Computed values

According to SG4, kesterite-type Cu<sub>2</sub>ZnSnSe<sub>4</sub> (+1.5% biaxial strain parallel to (110)) has a strain energy per atom of 3.276 meV atom⁻¹ and an average in-plane stress (σ<sub>xx</sub> + σ<sub>yy</sub>)/2 (tensile > 0) of 1.612 GPa.

At the CHGNet 0.3.0 (machine-learned potential) level, intermetallic ScV<sub>2</sub> (P6/mmm, no. 191) (+1% biaxial strain parallel to (0001)) shows a strain energy per atom of 2.991 meV atom⁻¹ and an average in-plane stress (σ<sub>xx</sub> + σ<sub>yy</sub>)/2 (tensile > 0) of 2.353 GPa.

According to HSE, intermetallic MnRh<sub>5</sub>Cu<sub>2</sub> (I4/mmm, no. 139) (-0.8% biaxial strain parallel to (100)) (remark: doubtful) has a strain energy per atom of 1.293 meV atom⁻¹ and an average in-plane stress (σ<sub>xx</sub> + σ<sub>yy</sub>)/2 (tensile > 0) of -2.000 GPa.

At the PET-OMat-S (machine-learned potential) level, gamma′-TiCo<sub>3</sub> (+1.5% biaxial strain parallel to (110)) shows a strain energy per atom of 5.500 meV atom⁻¹ and an average in-plane stress (σ<sub>xx</sub> + σ<sub>yy</sub>)/2 (tensile > 0) of 5.009 GPa.

According to SevenNet-l3i5 (machine-learned potential), intermetallic MnFe<sub>5</sub>Ga<sub>4</sub> (P4/mmm, no. 123) (+3.38% shear, axes [100] and [001]) has a strain energy per atom of 3.928 meV atom⁻¹ and a shear component of the stress tensor of 3.011 GPa.

At the PET-OMat-S (machine-learned potential) level, Cr<sub>3</sub>Al<sub>2</sub>B<sub>2</sub> (chromium aluminum boride) (Cmmm, no. 65) (-1% biaxial strain parallel to (001)) (remark: not the ground state) shows a strain energy per atom of 2.502 meV atom⁻¹ and an average in-plane stress (σ<sub>xx</sub> + σ<sub>yy</sub>)/2 (tensile > 0) of -3.844 GPa.

At the CHGNet 0.3.0 (machine-learned potential) level, NbWFe2Co8 (P-4m2) (+1.5% biaxial strain in the (100) plane) shows a strain energy per atom of 5.478 meV atom⁻¹ and an average in-plane stress (σ<sub>xx</sub> + σ<sub>yy</sub>)/2 (tensile > 0) of 4.883 GPa.

At the WC level, LuAu2 (P6/mmm) (+3.6% uniaxial strain along [0001]) (remark: doubtful) shows a strain energy per atom of 8.719 meV atom⁻¹.